Crystal  Case  Theory  Remark  Result
interstitial H in amorphous InGaZnO4 (cooled at 3 K/ps)  168-atom sample no. 7, Fermi level at the conduction band minimum, against ½H2  HSE06 (relaxed in HSE06)  a learned potential made the glass; the activation energy is too high, to judge by measurements  lowest formation energy plus long-range migration barrier (charge +1) 0.43 eV
O vacancy in amorphous In–Ga–Zn–O with a cation ratio In:Ga:Zn of 3:1:1  168-atom cell, configuration 2, Fermi energy at the conduction band edge, ½O<sub>2</sub> reference  hybrid DFT (HSE06)  a learned potential made the glass; not checked against measurements  lowest formation energy plus long-range migration barrier (charge +2) 2.62 eV
O vacancy in amorphous In–Ga–Zn–O with a cation ratio In:Ga:Zn of 2:1:2  161-atom cell, configuration 4, Fermi energy at the conduction band edge, ½O<sub>2</sub> reference  HISS  a learned potential made the glass; not checked against measurements; corrected for the glass's own relaxation  lowest formation energy plus long-range migration barrier (charge +2) 4.19 eV
interstitial H in amorphous Ga-Zn oxide (Ga:Zn = 2:1)  168-atom sample no. 2, Fermi level at the conduction band minimum, against ½H2  DD-PBE0  a learned potential made the glass; the activation energy is too high, to judge by measurements  lowest formation energy plus long-range migration barrier (charge +1) 1.20 eV
an O vacancy in amorphous In-Ga-Zn oxide (In:Ga:Zn = 1:1:2)  162-atom sample no. 4, Fermi level at the conduction band minimum, against ½O2  DFT (r2SCAN)  a learned potential made the glass; not checked against measurements; corrected for the glass's own relaxation  lowest formation energy plus long-range migration barrier (charge +2) 3.40 eV
O vacancy in amorphous In–Ga–Zn–O with a cation ratio In:Ga:Zn of 1:3:2  168-atom cell, configuration 2, Fermi energy at the conduction band edge, ½O<sub>2</sub> reference  DD-PBE0  a learned potential made the glass; not checked against measurements  lowest formation energy plus long-range migration barrier (charge +2) 5.56 eV
V_O defect in amorphous In<sub>2</sub>O<sub>3</sub>  180-atom cell, configuration 2, Fermi energy at the conduction band edge, ½O<sub>2</sub> reference  HSE06 (relaxed in HSE06)  a learned potential made the glass; not checked against measurements; corrected for the glass's own relaxation  lowest formation energy plus long-range migration barrier (charge +2) 2.04 eV
interstitial H in amorphous In-Ga-Zn-O with an In:Ga:Zn atomic ratio of 4:2:3  168-atom cell, configuration 6, Fermi energy at the conduction band edge, ½H<sub>2</sub> reference  DD-PBE0  a learned potential made the glass; the activation energy is too high, to judge by measurements  lowest formation energy plus long-range migration barrier (charge +1) 0.42 eV
O-vacancy defect in an a-In-Zn-O film composition of In:Zn = 1:2 (atomic)  averaged across samples, E<sub>F</sub> at the CBM, relative to half the O<sub>2</sub> energy  HISS  a learned potential made the glass; not checked against measurements  lowest formation energy plus long-range migration barrier (charge +2) 3.88 eV
O-vacancy defect in an a-In-Zn-O film composition of In:Zn = 1:5 (atomic)  150-atom cell, configuration 3, Fermi energy at the conduction band edge, ½O<sub>2</sub> reference  HISS  a learned potential made the glass; not checked against measurements; the highest saddle's energy is only estimated; corrected for the glass's own relaxation; a lower path may be missing  lowest formation energy plus long-range migration barrier (charge +2) 4.27 eV
interstitial H in amorphous In-Ga oxide (In:Ga = 1:5)  180-atom sample no. 7, Fermi level at the conduction band minimum, against ½H2  HISS  a learned potential made the glass; the activation energy is too high, to judge by measurements  lowest formation energy plus long-range migration barrier (charge +1) 1.26 eV
an O vacancy in amorphous In-Ga-Zn oxide (In:Ga:Zn = 2:1:1)  171-atom sample no. 7, Fermi level at the conduction band minimum, against ½O2  hybrid DFT (HSE06)  a learned potential made the glass; not checked against measurements; corrected for the glass's own relaxation  lowest formation energy plus long-range migration barrier (charge +2) 2.89 eV
O-vacancy defect in an a-In-Ga-O film composition of In:Ga = 3:1 (atomic)  180-atom cell, configuration 2, Fermi energy at the conduction band edge, ½O<sub>2</sub> reference  HSE06 (relaxed in HSE06)  a learned potential made the glass; not checked against measurements  lowest formation energy plus long-range migration barrier (charge +2) 3.16 eV
H at an interstitial site in amorphous Ga-Zn oxide (Ga:Zn = 1:1 at. ratio)  162-atom cell, configuration 5, Fermi energy at the conduction band edge, ½H<sub>2</sub> reference  DFT (r2SCAN)  a learned potential made the glass; the activation energy is too high, to judge by measurements  lowest formation energy plus long-range migration barrier (charge +1) 0.59 eV
interstitial H in amorphous In-Ga oxide (In:Ga = 1:1)  180-atom sample no. 6, Fermi level at the conduction band minimum, against ½H2  HISS  a learned potential made the glass; the activation energy is too high, to judge by measurements  lowest formation energy plus long-range migration barrier (charge +1) 0.79 eV
O-vacancy defect in an a-Ga-Zn-O film composition of Ga:Zn = 5:1 (atomic)  174-atom cell, configuration 8, Fermi energy at the conduction band edge, ½O<sub>2</sub> reference  HSE06 (relaxed in HSE06)  a learned potential made the glass; not checked against measurements  lowest formation energy plus long-range migration barrier (charge +2) 5.20 eV
interstitial H in amorphous In-Ga-Zn-O with an In:Ga:Zn atomic ratio of 2:1:3  162-atom cell, configuration 3, Fermi energy at the conduction band edge, ½H<sub>2</sub> reference  HISS  a learned potential made the glass; the activation energy is too high, to judge by measurements  lowest formation energy plus long-range migration barrier (charge +1) 0.65 eV
interstitial H in amorphous In-Ga-Zn-O with an In:Ga:Zn atomic ratio of 1:1:4  156-atom cell, configuration 6, Fermi energy at the conduction band edge, ½H<sub>2</sub> reference  HSE06 (relaxed in HSE06)  a learned potential made the glass; the activation energy is too high, to judge by measurements  lowest formation energy plus long-range migration barrier (charge +1) 0.29 eV
O vacancy in amorphous In–Ga–Zn–O with a cation ratio In:Ga:Zn of 1:4:1  174-atom cell, configuration 8, Fermi energy at the conduction band edge, ½O<sub>2</sub> reference  DD-PBE0  a learned potential made the glass; not checked against measurements  lowest formation energy plus long-range migration barrier (charge +2) 5.27 eV
an O vacancy in amorphous Ga-Zn oxide (Ga:Zn = 1:2)  156-atom sample no. 7, Fermi level at the conduction band minimum, against ½O2  HISS  a learned potential made the glass; not checked against measurements; corrected for the glass's own relaxation  lowest formation energy plus long-range migration barrier (charge +2) 5.66 eV
V_O defect in amorphous Ga<sub>2</sub>O<sub>3</sub>  180-atom cell, configuration 8, Fermi energy at the conduction band edge, ½O<sub>2</sub> reference  hybrid DFT (HSE06)  a learned potential made the glass; not checked against measurements  lowest formation energy plus long-range migration barrier (charge +2) 5.59 eV